## Ag5F4Br(100) surface in I4/m, 11.7 Å slab
HSE06 results
CBM depth below vacuum: 4.4 eV

## NpBr3(0001) surface in P63/m, 4.4 Å slab
HSE06 results
magnetization M: 1.0 μ_B/atom

## KCr5Se8 in C2/m, neutral Se self-interstitial (Se_i), 28-atom host supercell, chemical potentials taken from the elemental phases
LDA results
remark: doubtful: it includes the strain energy of another functional's geometry
defect formation enthalpy ΔHf: 1.1 eV

## ordered W0.2Mo0.8S2 in Cm, nanosheet, 2-layer slab
r²SCAN+D3(BJ) results
remark: doubtful
CBM depth below vacuum: 4.4 eV

## Pt4Pd4Bi(100) surface in I4/mmm, 8.5 Å slab
HSE06 results
remark: doubtful: the average over energy may be far from the value at the Fermi level itself, and can even change the other way
density of states within about 0.2 eV of the Fermi energy: 0.514 states/eV per atom

## Zr3Fe in Cmcm, (100) surface, 8.1 Å film
r²SCAN+rVV10 results
remark: doubtful: it includes the strain energy of another functional's geometry
E_surf: 1.8 J m-2

## MgZn6Se5Te2 in R3m, neutral Zn vacancy (V_Zn) (site 2 of 6), 42-atom host supercell, chemical potentials taken from the elemental phases
r2SCAN results
defect formation enthalpy ΔHf: 2.1 eV

## Ca3Pd2As4 in C2/m, neutral Ca antisite on the Pd site (Ca_Pd), 36-atom host supercell, chemical potentials taken from the elemental phases
HSE06 results
remark: doubtful: it includes the strain energy of another functional's geometry
defect formation enthalpy ΔHf: 1.0 eV

## Cu2ZnSnSe4 in I-42m, Mn atom occupying a Cu lattice site (Mn_Cu), 1 of 8 replaced
MACE-MPA-0+D3(BJ) (machine-learned potential) results
substitution energy E_sub: -0.3 eV

## Sr2SnO4 in Cmce, Bi atom occupying a Sn lattice site (Bi_Sn), 1 of 4 replaced
HSE06 results
substitution energy E_sub: 3.4 eV

## In2Ga2PAs3 in P1
r2SCAN results
theoretical widest band gap in the vicinity of the Fermi level: 0.571 eV
theoretical HOMO-LUMO gap: 0.571 eV

## La2BiO2 in I4/mmm, Re substituting for Bi, 1 in 5
r2SCAN results
mean dopant–neighbour distance over the 20 closest atoms: 3.853 Å
change in cell volume per atom: 4.017 %

## MgBi2O4 in C2/m
PBEsol results
theoretical lowest direct bandgap: 2.458 eV

## La3MnAlS7 in P63, Y atom occupying a La lattice site (Y_La), 1 of 6 replaced
HSE06 results
remark: not the ground state
theoretical widest band gap in the vicinity of the Fermi level: 2.684 eV
theoretical HOMO-LUMO gap: 2.684 eV
net spin magnetisation per cell: 10 μB
largest single-site spin moment (m_max): 4.490 μB

## 6R-TaS2 in R3m, Fe atom occupying a Ta lattice site (Fe_Ta) (site 1 of 2), 1 of 8 replaced
r²SCAN+rVV10 results
substitution energy E_sub: 2.3 eV

## Y6In2NO in Fm-3m
SOGGA results
density of states within about 0.4 eV of the Fermi energy: 0.487 states/eV per atom